BEEF-vdW predicts that the point defect As_P in RbAlPH (P6₃mc, hexagonal) (1 in 18) (remark: doubtful: it includes the strain energy of another functional's geometry) has a ΔE_sub of 0.19 eV.